First-principles data

[transition-state theory on r2SCAN+rVV10] hydroxylated (0001) surface of hexagonal La₂O₃ with 10.0 OH groups per nm², reaction [C4H9S]* + HfCl4 → Cl* + [C4H9S]HfCl3 at a full inhibitor layer of butanethiol (bound by BuSH + OH* → C4H9S* + H2O; 5.8 per nm²), less one molecule per cell,, 1.20 nm² cell, gas at 10 Pa (remark: not checked against measurements; from a constrained structure, not a true saddle; other bonds change too; the slab has a lower form; the surface has many forms, and lower ones may exist; the true top may be higher; with estimated vibrations): log10 A (s⁻¹), reaction from the adsorbed state, 250 °C = 10.0, log10 of the first-order rate constant for reaction of the adsorbed species, in s⁻¹, at 250 °C = 2.4
[transition-state theory on r2SCAN+rVV10] a-Al₂O₃ with an OH site density of 7.2 sites/nm², reaction O-H* + Ru(acac)3 → O-Ru(acac)2* + Hacac (Ru(acac)3 = tris(acetylacetonato)ruthenium), 2.22 nm² cell, gas at 10 Pa (remark: this method missed its lab check on sticking probabilities; a lower, reacted state exists; one patch of a glass that a learned potential made; other bonds change too; the saddle covers only an earlier part of the step; the saddle may be that of another motion; the slab has a lower form): log10 A (s⁻¹), reaction from the adsorbed state, 250 °C = 12.8